First-principles data

HfSnSSe3 (Cm) by rev-vdW-DF2 -> atomic volume 25.3 Å3/atom
Y4AsBiSb2 (Cmmm) by WC -> density of states N(E) averaged over approximately E_F ± 0.2 eV 0.153 states/eV per atom
PbBeSb2 (I-42d), +2% (100) biaxial strain by r2SCAN-L -> density of states N(E) averaged over approximately E_F ± 0.2 eV 0.122 states/eV per atom, strain energy E_s 4.665 meV atom⁻¹, mean biaxial stress (tension positive) 1.242 GPa
ordered In0.4Al0.6Sb (I-4m2), 1 GPa by HSE -> lowest q = 0 optical phonon frequency ν_opt (minus sign if imaginary) 39.80 1/cm